When monoclinic InGaTe3(100) surface [C2] (6.4 Å film) is calculated with r2SCAN meta-GGA, the VBM depth below vacuum is 5.54 eV.
We ran r2SCAN meta-GGA on yttrium at the zirconium position (Y_Zr) (site 2 of 2) in D024 ZrPt3 [P63/mmc] (1 in 8) and found that its density of electronic states g(E) within roughly 0.4 eV on either side of the Fermi level is 0.319 states/eV per atom.
When orthorhombic Au5Ag2Al(100) surface [Pbam] (14.0 Å film) is calculated with MGGAC (remark: doubtful), the density of electronic states g(E) within roughly 0.2 eV on either side of the Fermi level is 0.228 states/eV per atom.
We ran SOGGA on manganese at the cobalt position (Mn_Co) in hexagonal PdCoGe [P-62m] (1 in 9) (remark: not the ground state) and found that its largest single-site spin moment (m_max) is 3.784 μB.